Simulation summary

At the HISS level, a Si dangling bond (backed by three Si) with added Cl near the interface of SiO2 on Si0.75Ge0.25(001) strained to Si (0.8 Å into the Si0.75Ge0.25 from interface 2) (remark: one site in one model; shallow levels aren't counted; a lower structure may be missing) shows a q (E_VBM ≤ EF ≤ E_CBM, Si0.75Ge0.25) of 0.00 e.